RPBE//rev-vdW-DF2 predicts that NH adsorbed on Ru(0001) (remark: the same calculation in rev-vdW-DF2 missed its lab check) has a formation energy ΔE_f with respect to gaseous NH3 and H2 of -0.26 eV.
rev-vdW-DF2 gives Cu(111) with adsorbed CH3CNCH3 (remark: this method missed its lab check) a formation energy w.r.t. CH4(g) + NH3(g) + H2(g) of 3.27 eV.